* Y₃RhCu₂ (P4/mmm): DFT-r2SCAN lightness (L*) 71, CIELAB red-green coordinate a* 4, CIELAB b* 7, CIELAB chroma 8
* Nb₂V₅Mo₄ (P1̄): DFT-r2SCAN lightness (L*) 82, CIELAB red-green coordinate a* 0.00, CIELAB b* 3, CIELAB chroma 3
* MgZr₂Pt (P4mm): DFT-r2SCAN lightness (L*) 82, CIELAB red-green coordinate a* 0.00, CIELAB b* 2, CIELAB chroma 2
* SrNiPdIn₅ (Imm2): DFT-r2SCAN lightness (L*) 82, CIELAB red-green coordinate a* -1, CIELAB b* 4, CIELAB chroma 4